{"compound": "low-density a-InGaZnO4 model with ρ = 5.53 g·cm⁻³", "system": "O atom (bonded to 1 In, 1 Ga and 2 Zn at 1.86 to 2.31 Å), quenched sample no. 2, free of defects", "method": "DFT-r2SCAN", "remark": "such values missed their lab check; a learned potential made the glass", "quadrupole coupling C_Q of ¹⁷O [MHz]": 3.64, "field-gradient asymmetry η": 0.72}